DFT results

compound; symmetry; case; functional; mean distance from N to 2 Y neighbours (for the defect's N) [Å]
cubic Y2O3; Ia-3, cubic; substitutional N on the O site neighboring the Y vacancy, charge -3, C1 symmetry; RPBE at r2SCAN's lattice; 2.221